AlNbRu6 (space group P4/mmm), +3.6% biaxial strain in the (001) plane, other dimensions held
functional: r²SCAN
mean NN distance: 2.739 Å
shortest Nb–neighbor distance in the first coordination shell: 2.795 Å
longest Nb bond length in the first coordination shell: 2.828 Å

YLuF6 (space group No. 10)
functional: PBEsol
remark: doubtful
mean NN distance: 2.214 Å

wurtzite InSb, strained +2.25% in shear between [0001] and [11-20]
functional: PBEsol
mean NN distance: 2.817 Å
shortest Sb–neighbor distance in the first coordination shell: 2.817 Å
longest Sb bond length in the first coordination shell: 2.831 Å

Mg3Zn2O5 (space group No. 12), biaxially strained by +1.6% in the (001) plane, cell otherwise fixed
functional: PBE
mean NN distance: 2.139 Å
shortest Mg–neighbor distance in the first coordination shell: 2.118 Å
longest Mg bond length in the first coordination shell: 2.170 Å

SnAs (space group No. 225), lattice parameters set to SnSb values
functional: r²SCAN
mean NN distance: 3.071 Å
mean As-site bond distance (CN = 6): 3.071 Å

KAs4O6Br (space group No. 191), lattice parameters set to KAs4O6Cl values
functional: PBE
mean NN distance: 2.098 Å
mean Br-site bond distance (CN = 24): 3.774 Å

Ce2SnO6 (space group No. 164)
functional: PBEsol
remark: doubtful
mean NN distance: 2.252 Å
unit-cell edge length c: 9.219 Å
mean Sn-site bond distance (CN = 8): 2.240 Å

VMoSe4, nanosheet, lattice parameters set to WMoSe4 values
functional: PBE
mean NN distance: 2.511 Å
vertical height h between the lowest and highest atoms: 3.302 Å
mean V-site bond distance (CN = 6): 2.505 Å

CuGaS2 (space group No. 122), lattice parameters set to CuGaSe2 values
functional: PBEsol
mean NN distance: 2.415 Å
mean S-site bond distance (CN = 4): 2.416 Å

NiAs2 (space group No. 225), [110] axis strained by +1.5%, remaining dimensions unchanged
functional: PBEsol
mean NN distance: 2.505 Å
shortest Ni–neighbor distance in the first coordination shell: 2.505 Å
longest Ni bond length in the first coordination shell: 2.527 Å

MgSnN2 (space group No. 187), lattice parameters set to MgGeN2 values
functional: PBE
mean NN distance: 2.043 Å
mean Sn-site bond distance (CN = 5): 2.062 Å

Mg5CdO6 (space group No. 65), lattice parameters set to Mg5ZnO6 values
functional: PBEsol
mean NN distance: 2.059 Å
mean Cd-site bond distance (CN = 6): 2.157 Å